Simulation summary

Ti4VAl3 (I4/mmm) by PBEsol+SOC => calculated bandgap energy 0.00 eV
CN₂TiZr₂ (P3m1, trigonal) by r²SCAN => cell parameter a 3.207 Å, lattice parameter c 7.782 Å, calculated density 6.476 g/cc, mean NN distance 2.236 Å, shortest C–neighbor distance in the first coordination shell 2.187 Å, maximum distance from C to its first-shell neighbors 2.279 Å
Ir3Ge7-type Mo₃Sb₇, -1% axial strain in the [001] direction by PBEsol => mean atomic volume 21.6 A^3/atom
Pb₅Ti₃ (Pmmm, orthorhombic) by PET-OMat-S (machine-learned potential) => GH 13.83 GPa, VRH Young's modulus 38.53 GPa, Poisson's ratio from the Hill-averaged bulk and shear moduli 0.393, vL (polycrystal) 2.806 km s⁻¹, polycrystalline transverse sound velocity 1.177 km s⁻¹, θD^el 136.4 K